First-principles data

crystal & case & method & remark & vertical photoionization energy for hole emission from charge state +1 [eV] \\
\hline
monoclinic HfO$_{2}$ & Sr–H complex (Sr$_\text{Hf}$–H$_\text{i}$), net spin 0 μB at charge +1 and 1 μB at charge 0 & HISS & one charge is never the lowest (negative U); the host also self-traps holes; such values missed their lab check & 6.27 \\